Calculated properties

crystal & method & remark & result \\
\hline
Gd2Ti2O7 (100) grown on TeO3 (01-12) & r²SCAN+rVV10 with HSE06 band edges & 4f levels left out & valence band offset (Gd2Ti2O7 relative to TeO3) -0.381 eV; conduction band offset (Gd2Ti2O7 relative to TeO3) 0.963 eV \\
LaZn (110)/cubic CdS (110) interface & r²SCAN+rVV10 with HSE06 band edges & this method failed a lab check: a barrier's change between two metals on one substrate & n-type Schottky barrier height -0.109 eV; p-type Schottky barrier height 2.22 eV \\
P63/mmc Ru(0001) on R3m KNO3(11-20) & r²SCAN+rVV10 & this method failed a lab check: work of separation & work of separation 0.631 J m⁻² \\
Sr (0001)/Zn2SiO4 (21-31) interface & r²SCAN+rVV10 with HSE06 band edges & this method failed a lab check: a barrier's change between two metals on one substrate & n-type Schottky barrier height 0.465 eV; p-type Schottky barrier height 4.39 eV \\